Computed values

* In3Al5PAs7 (space group R3m), neutral aluminum-site vacancy (V(Al)) (site 5 of 5), 48-atom simulation cell, with respect to the elemental phases: MACE-MPA-0 (machine-learned potential) formation energy E_f 3.51 eV
* Mg2FeGa3 (space group P63/mmc), (10-10) surface, 4.5 Å film: LDA work function Φ 3.73 eV
* ZrRhAl5 (space group P4/mmm), neutral antisite rhodium on the zirconium sublattice (Rh(Zr)), 28-atom simulation cell, with respect to the elemental phases: r2SCAN formation energy E_f 1.13 eV
* K2AgVCl6 (10-10) surface (space group P-3m1), film thickness 11.9 Å: r2SCAN magnetization M 0.20 μ_B/atom
* TiNbWAl9 (space group Cm), neutral Al vacancy (next to 8 Al, 3 Ti and 1 W), 36-atom cell, from the pure elements: r2SCAN formation energy E_f 2.35 eV
* IrFe4Ru4 (space group I4/mmm): r2SCAN average DOS within approximately ±0.4 eV of the Fermi level 0.995 states/eV per atom, spin polarization near the Fermi level -0.49 %, max. atomic spin moment ms 3.015 μB
* Ca2PtAs2 (space group C2/m): r2SCAN formation energy from the elements -1.13 eV per atom
* MgZrAuIn (space group F-43m): PBEsol calculated band gap 0.00 eV
* Si4GeSn3 (space group R3), neutral Si vacancy (next to 1 Ge and 3 Sn), 32-atom cell: r2SCAN mean outward NN displacement Δr around the defect -0.485 Å, largest displacement of a host atom 0.602 Å
* In4Al3PAs6 (space group R3m), neutral As vacancy (site 4 of 6), 42-atom cell, from the pure elements: r2SCAN formation energy E_f 2.52 eV
* AgCd3PS6 (space group Cc), neutral antisite silver on the phosphorus sublattice (Ag(P)), 44-atom simulation cell, with respect to the elemental phases: r2SCAN formation energy E_f 3.49 eV
* In2SSe2, isolated sheet: LDA conduction band minimum below the vacuum level 4.91 eV
* Nb3C2 (space group R-3c): r2SCAN+SOC formation energy from the elements -0.66 eV per atom
* NaHF2 (space group Pnnm), neutral H vacancy, 32-atom cell, from the pure elements: r2SCAN formation energy E_f 3.75 eV
* K2TlFeO4 (space group I-4): PBEsol0 (remark: not the ground state) max. atomic spin moment ms 4.072 μB
* Nb2Zn3Ga (space group R-3m), zirconium substitutional on niobium (Zr(Nb)), 1/8 substitution: PBEsol substitution energy E_sub -0.42 eV